Calculated properties

amorphous 1:2:1 indium-gallium-zinc oxide, O atom (bonded to 2 Ga and 1 Zn; 3.34 Å from the defect) at an O vacancy (charge 0; the missing O was bonded to 2 In and 1 Ga; nearest metals Zn at 1.5 Å, Ga at 1.8 Å, In at 2.2 Å, In at 2.4 Å and In at 3.7 Å) by HSE06 on r2SCAN geometries (remark: such values missed their lab check; a learned potential made the glass) → ¹⁷O quadrupole coupling constant (C_Q) 5.11 MHz
amorphous Ga-Zn oxide (Ga:Zn = 5:1), O atom (bonded to 3 Ga; 3.12 Å from the defect) at an O vacancy holding two H (charge +2; as one H on metal and a hydroxyl; the missing O was bonded to 2 Ga and 1 Zn; nearest metals Ga at 1.8 Å, Ga at 2.1 Å, Zn at 2.5 Å, Ga at 2.9 Å and Ga at 3.1 Å) by r²SCAN (remark: such values missed their lab check; a learned potential made the glass) → ¹⁷O quadrupole coupling constant (C_Q) 4.79 MHz, η (EFG) 0.57
a-In-Ga-O (cation ratio In:Ga = 3:1), O atom (bonded to 3 In and 1 Ga at 2.10 to 2.21 Å) (the lower in coupling of 2 such), defect-free, melt-quenched sample 8 by r2SCAN with semicore states (remark: such values missed their lab check; a learned potential made the glass) → ¹⁷O quadrupole coupling constant (C_Q) -1.70 MHz
amorphous 10:1:1 indium-gallium-zinc oxide, O atom (bonded to 4 In; 2.53 Å from the defect) at an O vacancy (charge +2; the missing O was bonded to 2 In and 1 Ga; nearest metals Ga at 1.3 Å, In at 2.4 Å, In at 2.5 Å, Zn at 2.9 Å and In at 3.3 Å) by LAK on r2SCAN geometries (remark: such values missed their lab check; a learned potential made the glass; includes a lasting rearrangement of the glass) → ¹⁷O quadrupole coupling constant (C_Q) 2.93 MHz
a-Ga-Zn-O (cation ratio Ga:Zn = 2:1), O atom (bonded to 3 Ga; 3.08 Å from the defect) at interstitial H (charge -1; as H on metal; nearest metals Ga at 1.6 Å, Zn at 1.9 Å, Ga at 3.0 Å, Ga at 3.3 Å and Ga at 3.6 Å) by LAK on r2SCAN geometries (remark: such values missed their lab check; a learned potential made the glass; usually not the lowest form at this charge; includes a lasting rearrangement of the glass) → ¹⁷O quadrupole coupling constant (C_Q) 6.45 MHz
amorphous In-Zn oxide (In:Zn = 2:1), O atom (bonded to 2 In and 2 Zn; 3.89 Å from the defect) at an O vacancy (charge 0; the missing O was bonded to 3 In and 1 Zn; nearest metals In at 1.6 Å, In at 2.1 Å, In at 2.4 Å, Zn at 2.7 Å and In at 3.7 Å) by r²SCAN (remark: such values missed their lab check; a learned potential made the glass; it may ionize in a larger cell) → ¹⁷O quadrupole coupling constant (C_Q) -1.05 MHz, η (EFG) 0.52
amorphous 5:1:6 indium-gallium-zinc oxide, O atom (bonded to 2 In and 3 Zn; to 1 In and 3 Zn without the defect; 3.85 Å from the defect) at interstitial H (charge +1; as a hydroxyl; nearest metals Zn at 2.5 Å, Zn at 2.5 Å, Zn at 2.5 Å, Zn at 2.6 Å and Zn at 2.8 Å) by LAK on r2SCAN geometries (remark: such values missed their lab check; a learned potential made the glass; includes a lasting rearrangement of the glass) → ¹⁷O quadrupole coupling constant (C_Q) -2.06 MHz
a-In-Ga-O (cation ratio In:Ga = 1:5), O atom (bonded to 3 Ga; 2.78 Å from the defect) at an O vacancy (charge +2; the missing O was bonded to 3 Ga; nearest metals Ga at 1.4 Å, Ga at 2.2 Å, Ga at 2.4 Å, Ga at 3.4 Å and Ga at 3.5 Å) by HSE06 on r2SCAN geometries (remark: such values missed their lab check; a learned potential made the glass; the structure isn't a minimum in HSE06; includes a lasting rearrangement of the glass) → ¹⁷O quadrupole coupling constant (C_Q) 5.91 MHz
amorphous In2O3, O atom (bonded to 3 In; 2.92 Å from the defect) at an O vacancy with one H 3.8 Å away (charge -1; as H on metal; the missing O was bonded to 3 In; the metals nearest to the vacant site are In at 1.8 Å, In at 1.9 Å, In at 2.2 Å, In at 3.5 Å and In at 3.5 Å) by r²SCAN (remark: such values missed their lab check; a learned potential made the glass; it may ionize in a larger cell; metals trap two of the electrons, and in HSE06 such forms are almost never as stable as charge +1) → ¹⁷O quadrupole coupling constant (C_Q) 5.26 MHz, η (EFG) 0.53
a-In-Ga-O (cation ratio In:Ga = 1:2), O atom (bonded to 2 In and 1 Ga; 3.88 Å from the defect) at interstitial H (charge +1; as a hydroxyl; nearest metals Ga at 2.4 Å, In at 2.8 Å, Ga at 2.8 Å, In at 3.0 Å and Ga at 3.1 Å) by HSE06 on r2SCAN geometries (remark: such values missed their lab check; a learned potential made the glass) → ¹⁷O quadrupole coupling constant (C_Q) 5.87 MHz
a-In-Ga-O (cation ratio In:Ga = 1:1), O atom (bonded to 2 In and 2 Ga; 3.17 Å from the defect) at an O vacancy (charge 0; the missing O was bonded to 1 In and 2 Ga; nearest metals Ga at 1.4 Å, In at 1.9 Å, Ga at 2.2 Å, In at 3.6 Å and Ga at 3.7 Å) by r²SCAN (remark: such values missed their lab check; a learned potential made the glass) → ¹⁷O quadrupole coupling constant (C_Q) -2.39 MHz, η (EFG) 0.89
a-In-Zn-O (cation ratio In:Zn = 1:2), O atom (bonded to 1 In and 3 Zn at 1.92 to 2.22 Å), defect-free, melt-quenched sample 5 by r2SCAN with semicore states (remark: such values missed their lab check; a learned potential made the glass) → ¹⁷O quadrupole coupling constant (C_Q) 0.92 MHz
a-In-Zn-O (cation ratio In:Zn = 5:1), O atom (bonded to 3 In and 1 Zn at 1.94 to 2.52 Å), defect-free, melt-quenched sample 6 by LAK on r2SCAN geometries (remark: such values missed their lab check; a learned potential made the glass) → ¹⁷O quadrupole coupling constant (C_Q) 1.74 MHz
a-Ga-Zn-O (cation ratio Ga:Zn = 1:2), O atom (bonded to 1 Ga and 3 Zn at 1.88 to 2.04 Å), defect-free, melt-quenched sample 4 by r2SCAN with semicore states (remark: such values missed their lab check; a learned potential made the glass) → ¹⁷O quadrupole coupling constant (C_Q) -3.45 MHz
amorphous 3:1:2 indium-gallium-zinc oxide, O atom (bonded to 1 In, 1 Ga and 1 Zn; 2.69 Å from the defect) at an O vacancy holding one H (charge -1; as H on metal; the missing O was bonded to 3 In and 1 Ga; nearest metals In at 2.0 Å, Ga at 2.1 Å, In at 2.2 Å, In at 2.2 Å and Zn at 3.3 Å) by r²SCAN (remark: such values missed their lab check; a learned potential made the glass; it may ionize in a larger cell; metals trap two of the electrons, and in HSE06 such forms are almost never as stable as charge +1) → ¹⁷O quadrupole coupling constant (C_Q) 3.98 MHz, η (EFG) 0.25
a-In-Zn-O (cation ratio In:Zn = 1:5), O atom (bonded to 1 In and 2 Zn; 2.93 Å from the defect) at interstitial H (charge -1; as H on metal; nearest metals Zn at 1.7 Å, Zn at 1.7 Å, Zn at 2.1 Å, Zn at 2.6 Å and In at 3.1 Å) by r²SCAN (remark: such values missed their lab check; a learned potential made the glass; usually not the lowest form at this charge) → ¹⁷O quadrupole coupling constant (C_Q) 4.19 MHz, η (EFG) 0.79